First-principles data

## monoclinic InBiS (space group C2/m), freestanding sheet, 3 monolayers
r²SCAN+D3(BJ) results
average electron effective mass: 0.17 m_0

## tetragonal CaAg2GeSi (space group I4mm), neutral antisite germanium on the silicon sublattice, supercell of 25 atoms
HSE06 hybrid DFT results
mean density of states in a window of roughly ±0.4 eV centred on E_F: 0.263 states/eV per atom

## triclinic Ta3Ti2VC6 (space group P-1)
HSE06 hybrid DFT results
mean density of states in a window of roughly ±0.4 eV centred on E_F: 0.274 states/eV per atom

## trigonal Pt2ZnGe2 (space group P-3m1)
DFT (PBEsol) results
formation enthalpy: -0.4 eV/atom

## monoclinic Cd3Zn4S7 (space group Cm), neutral zinc-site vacancy (site 4 of 4), supercell of 28 atoms
DFT (PBEsol) results
calculated largest spacing between adjacent energy levels near the Fermi level: 1.487 eV
calculated HOMO-LUMO gap: 0.000 eV

## In5Al3Sb8 (space group Cm), neutral Sb interstitial, 48-atom cell, from the pure elements
SCAN+rVV10 results
remark: doubtful: it includes the strain energy of another functional's geometry
defect formation energy: 2.4 eV

## monoclinic WMo2Al8 (space group C2/m), (100)-oriented surface, 4.5 Å slab
r²SCAN+SOC results
remark: doubtful: it includes the strain energy of another functional's geometry
surface energy per unit area: 2.2 J m-2

## rhombohedral Sc8ZrN6 (space group R-3), oxygen incorporated on the nitrogen sublattice, 5.56% O substitution
HSE06 hybrid DFT results
remark: doubtful: the average over energy may be far from the value at the Fermi level itself, and can even change the other way
mean density of states in a window of roughly ±0.4 eV centred on E_F: 0.286 states/eV per atom

## triclinic Ga5AlP5As (space group P1), silicon incorporated on the phosphorus sublattice (site 5 of 5), 1 in every 10 substituted
DFT (PBEsol) results
remark: doubtful: it relaxed to a cell whose proportions differ from the given one's by over 8%
calculated HOMO-LUMO gap: 0.000 eV

## triclinic W2MoN3 (space group P1), neutral molybdenum-site vacancy, supercell of 36 atoms
r2SCAN meta-GGA results
average displacement of first-nearest-neighbor atoms away from the defect site: 0.032 Å
largest host-atom relaxation distance: 0.105 Å

## cubic Rb2ReBr6 (space group Fm-3m), (111)-oriented surface, 12.1 Å slab
HSE06 hybrid DFT results
remark: not the ground state
mean nearest-neighbour distance: 2.772 Å
separation of the film's two opposite outermost atomic planes: 9.114 Å
separation of the closest pair of atoms: 2.507 Å

## orthorhombic Nb5Au (space group Cmmm)
r2SCAN meta-GGA results
mean density of states in a window of roughly ±0.2 eV centred on E_F: 0.859 states/eV per atom